First-principles data

ZrCl4 adsorbed on a full inhibitor layer of butanethiol (bound by BuSH → C4H9* + S* + ½ H2; 2.7 per nm²) on clean W(110) surface (supercell area of 1.48 nm²) was studied in r2SCAN+rVV10, where its nearest-neighbor distance from the molecule's Cl to surface W equals 2.55 Å, its d_min(Zr_molecule–S_inhibitor) equals 2.69 Å, its height of the precursor Zr atom above the topmost heavy atom of the undisturbed layer equals -0.7 Å and its net QTAIM (Bader) charge of the adsorbed species equals -0.20 e.